First-principles data

orthorhombic Rb2Li2CaZnSe4 (C222, #21), +2.25% shear strain between [010] and [001] by PBEsol -> ΔE vs. the undeformed cell 0.256 meV per atom, shearing stress 0.137 GPa
orthorhombic SnP3 (Pmm2, #25) by HSE06 -> lowest optical phonon frequency at Γ (imaginary shown as negative) -219.1 cm^-1
tetragonal RbKCd2Cl4Br2 (I4/mmm, #139) by MS2 -> formation energy -1.47 eV atom⁻¹
BaPbBO3Br (P3), -2.4% biaxial strain in the (0001) plane by MACE-MPA-0 (machine-learned potential) -> ΔE vs. the undeformed cell 7.168 meV per atom, mean biaxial stress (tension positive) -1.957 GPa
Mg4Hg3O7 (I4/mmm) by PBEsol -> formation energy -1.61 eV atom⁻¹
Cu2Au3Sn (C2/m) by PET-OMAD-S (machine-learned potential) -> polycrystalline transverse sound velocity 0.986 km/s, θD from the mean sound velocity 132.0 K
BaSrNi2O6 (Fm-3m) by LAK (remark: doubtful: it includes the strain energy of another functional's geometry) -> energy relative to the composition-weighted average of SrNiO3 and BaNiO3 in their Pm-3m forms 11.28 meV per atom
Mo2AlSb3 (P-4m2) by HSE06 (remark: doubtful: it includes the strain energy of another functional's geometry) -> formation energy -0.01 eV atom⁻¹
CoNiAg (I4mm) by HSE06 (remark: doubtful: the cell isn't fully relaxed) -> total magnetic moment per atom 0.97 μB/atom
Mg3Zn2STe4 (Cm), on the lattice of Cd3Zn2STe4 by GW (G0W0@r2SCAN) -> calculated Eg (direct) 2.958 eV
tetragonal Hf2Zr3TaCu2 (I4mm, #107) by BEEF-vdW -> calculated band gap Eg 0.00 eV
rhombohedral CsIS3 (R3m, #160) by vdW-DF2 -> atomic volume 36.0 Å^3/atom